Calculated properties

crystal & symmetry & system & theory & remark & result \\
\hline
Rh & Fm-3m, no. 225 & substitutional Sn on the Rh site at the maximum of the generalized stacking fault energy (GSFE) curve for 1/6[11-2] slip on the (111) plane & r2SCAN meta-GGA & not checked against measurements & ΔE_seg (site adjacent to the fault plane, nearest position, negative = segregation favored) -0.170 eV; change in fault energy per 1% of sites, estimated for a dilute random solid solution -10.2 mJ/m² \\
two-atom system of uncharged Co and La in free space & - & lowest-energy state found, separate α and β spatial orbitals & scalar-relativistic Hartree-Fock & unlike r2SCAN's & net number of unpaired spins at a separation of 0.3 Å 2; net number of unpaired spins at a separation of 0.4 Å 2; net number of unpaired spins at a separation of 0.6 Å 2 \\
*WO2 → *WO + *O on t-WSi2(112) (tetragonal phase, Si-terminated) & - & - & harmonic transition-state theory on rev-vdW-DF2 & this method missed its lab check on barriers & log10 of the reactive sticking coefficient at 300 °C 0.0 \\
the gas-phase reaction Si2H6 + H2O → SiH3(OH) + SiH4 & - & - & ωB97M-V//PBE0-D3(BJ) & not checked against measurements & enthalpy of reaction at 298 K -86.4 kJ/mol; reaction free energy at 298 K and 1 bar -86 kJ/mol; reaction free energy at 500 K and 1 bar -86 kJ/mol; reaction free energy at 700 K and 1 bar -85 kJ/mol \\
acac* → CH3C(O)CHC(CH2)O* + H* on Al/Co-terminated CoAl(110) & - & acac: acetylacetonate & harmonic transition-state theory on rev-vdW-DF2 & this method missed its lab check on barriers & log10 k_fwd (s⁻¹) at 200 °C 8.0; log10 k_fwd (s⁻¹) at 300 °C 8.9; log10 k_fwd (s⁻¹) at 400 °C 9.5; log10 of the reverse reaction rate per site in s⁻¹ at unit coverages and 300 °C 4.8 \\
gaseous BHI2 & - & name: diiodoborane & ωB97X-D3(BJ) & - & distance between the boron and hydrogen atoms 1.184 Å; centre-to-ligand B–I distance 2.093 Å; H–B–I valence angle 119 °; θ_I-B-I 121 ° \\
InGaZnO4 & P2/m & Cr on Ga's site, with its cations ordered, net spin 2 μB at charge +1 and 3 μB at charge 0 & r2SCAN meta-GGA & such values missed their lab check & lattice relaxation energy in charge state +1, starting from the relaxed structure of charge state 0 1.12 eV; mean number of phonons emitted (Huang–Rhys factor) on relaxing in charge state +1 from the charge 0 geometry 31; effective phonon energy ħΩ in charge state +1, along the +1/0 configuration coordinate 32 meV; effective phonon energy ħΩ in charge state 0, along the +1/0 configuration coordinate 30 meV \\
non-crystalline In–Ga–Zn oxide with [In]:[Ga]:[Zn] = 3:1:1 & - & O atom (bonded to 2 In and 1 Ga; 3.55 Å from the defect) at an O vacancy (charge +2; the missing O was bonded to 2 In and 1 Zn; nearest metals In at 2.6 Å, In at 2.6 Å, Zn at 2.9 Å, Ga at 3.1 Å and In at 3.5 Å) & r2SCAN meta-GGA & such values missed their lab check; a learned potential made the glass; includes a lasting rearrangement of the glass & ¹⁷O C_Q 5.50 MHz; electric-field-gradient (EFG) asymmetry η 0.44 \\